DFT results

the study of a defect (r2SCAN+rVV10, against HSE06's band edges) run on Cd3Sn2TeI6Br2 in P-3m1, #164, interstitial H atom (H_i) finished: defect's formation energy in mid-gap, under the growth that favours it = 1.50 eV
DFT (r2SCAN) run on (105) Pd3Cu2 surface in P4/mmm, #123 finished: adsorption energy of F by r2SCAN = -0.08 eV
DFT (r2SCAN) run on (10-10) BeWO4 surface in P63mc, #186 finished: surface energy = 0.4 J/m²
DFT (r2SCAN) run on Co16Al15B in Cmmm, #65 finished: density = 6.33 g/cm³, energy above competing phases = 52 meV/atom, cohesive energy = 4.71 eV/atom, states at Fermi level = 0.17 per eV per atom
DFT (r2SCAN) run on Lu16O23 in P1, #1, neutral Lu vacancy defect (VLu), lutetium chemical potential at its upper limit finished: formation energy = 4.6 eV
r2SCAN+rVV10 run on LiBiO2(OH)2 in C2/c, #15 finished: shear modulus = 24 GPa, Young's modulus = 63 GPa
derived from the study of a defect (r2SCAN, against HSE06's band edges), and from the study of self-trapping (r2SCAN, with the carrier's self-interaction removed) run on CaNb2O6 in Pnma finished: cost of replacing a hole by a proton = -2.16 eV
HSE06+MBD-FI (on r2SCAN+rVV10's structures) run on Bi2Cr5O18 in C2, scheme: MBD-FI, parts: layers finished: exfoliation energy in HSE06+MBD-FI = 13.0 meV/Å²
DFT (r2SCAN) run on perovskite YGaO3 in Pnma finished: volume = 11 Å³ per atom
r2SCAN+U run on BaCu3Si4O12 in C2/m finished: bulk modulus = 103 GPa
GW (G₀W₀@HSE06) run on Rb4V2O7 in C2/m, #12, start: HSE06 finished: calculated band gap = 6.6 eV
DFT (r2SCAN) run on (001) La4Au3Ge surface in Pmm2, #25 finished: adsorption energy of whole NH3 in r2SCAN = -0.74 eV